When SiI₄ adsorbate on the clean (111) surface of copper (coverage 1.14 per nm², reacted: split into SiI (on Cu) and 3 × I (on Cu), 3 I-Si bonds opened) is calculated with rev-vdW-DF2, the shortest bond from adsorbate Si to surface Cu is 2.26 Å.